We ran DFT (PBE) on ordered AlP0.5As0.5 (space group P3m1) (uniaxially strained by -3% along [0001], zero transverse strain) and found that its strain-induced change in total energy is 9.949 meV per atom and its σ (uniaxial, tension positive) is -4.839 GPa. We ran PBE+D3(BJ) on ordered SnS0.5Se1.5 (space group Pm) and found that its V/N is 25 Å³ per atom. When FePtCdPb (space group P4mm) is calculated with WC, the DOS within ~0.2 eV of E_F is 0.982 states/eV per atom, the Fermi-surface average of v_F is 2.676 10⁵ m/s, the spin polarisation near the Fermi level is -67.67 % and the highest spin magnetic moment among all atomic sites is 2.698 μ_B. When YAlO3 (space group R-3c) is calculated with DFT (PBEsol), the computed E_g (direct) is 5.019 eV. When B19 WIr is calculated with DFT (PBEsol), the DOS within ~0.2 eV of E_F is 0.603 states/eV per atom, the Fermi-surface average of v_F is 5.889 10⁵ m/s, the intraband plasma frequency ω_p (isotropic average) is 6.685 eV and the ⟨ρλ⟩ (orientational average) is 7.345 10⁻¹⁶ Ω m². We ran rev-vdW-DF2 on Ge2SbGaTe5 (space group P3m1) (-0.8% isotropic strain within the (0001) plane) and found that its DOS within ~0.2 eV of E_F is 0.319 states/eV per atom, its strain-induced change in total energy is 0.858 meV per atom and its avg. in-plane stress (+ = tension) is -0.561 GPa. As measured, Ti2AlC0.5N0.5 (alloy, hexagonal, P63/mmc) at ambient pressure has a density of 4.2 g/cm³ (polycrystal, experimental density). When Ti4Al2CN (space group P-3m1) (at 2.5 GPa) is calculated with DFT (PBEsol), the lattice parameter along the a axis is 2.992 Å, the cell parameter along the c axis is 13.50 Å, the D_calc is 4.307 g/cm³, the mean nearest-neighbor separation is 2.256 Å, the minimum first-shell distance around Al is 2.811 Å and the largest Al–ligand distance in the first coordination shell is 2.992 Å. When a free-standing 2D crystal of titanium(IV) sulfide (lattice parameters set to TiSe2 values) is calculated with r2SCAN meta-GGA, the mean nearest-neighbor separation is 2.456 Å, the vertical distance between the top and bottom atoms is 2.694 Å and the avg. NN distance at the S site (3 neighbors) is 2.456 Å. We ran DFT (PBEsol) on Co3Au (space group Pm-3m) and found that its lattice parameter along the a axis is 3.647 Å, its D_calc is 12.79 g/cm³, its mean nearest-neighbor separation is 2.579 Å, its minimum first-shell distance around Co is 2.579 Å and its largest Co–ligand distance in the first coordination shell is 2.579 Å. When NbNi3 (space group Pm-3m) (under 7.5 GPa pressure) is calculated with DFT (PBEsol), the bulk elastic modulus is 262 GPa. We ran DFT (PBEsol) on ordered MoS1.5Se0.5 (space group P3m1) (under biaxial strain of +3% in the (0001) plane, other dimensions fixed) and found that its computed E_g (direct) is 0.999 eV. When AlPS4 (space group I222) is calculated with DFT-LDA (remark: doubtful: it relaxed to a cell whose proportions differ from the given one's by over 8%), the structural energy difference relative to the P-42c form is 15.03 meV per atom.